Simulation summary

hexagonal gallium nitride, Re on the Ga site, charge +2, spin 1, about C3v symmetry, nucleus: Re with 4 N at 1.91 to 1.94 Å, part of the defect and with the most spin by DD-PBE0 on HSE06 geometries → site spin magnetisation (Voronoi-cell integration) 1.345 electrons
monoclinic hafnium oxide, Nb on the Hf site adjacent to S on the O site, charge -1, spin 1, on the O site with 3 Hf at a mean 2.08 Å, about C1 symmetry, nucleus: Hf with 7 O at 2.05 to 2.26 Å, 3.31 Å from the atom with the most spin by PBEsol on HSE06 geometries → site spin magnetisation (Voronoi-cell integration) 0.018 electrons